Task: estimate the DFT (r2SCAN) result for BaGdLuO4 [Cmcm].
Answer: atomic volume 16.1 Å3/atom

Q: What does r2SCAN+rVV10 give for RhS6Sn2Tl [C2/m]?
A: The atomic volume is 25.6 Å3/atom.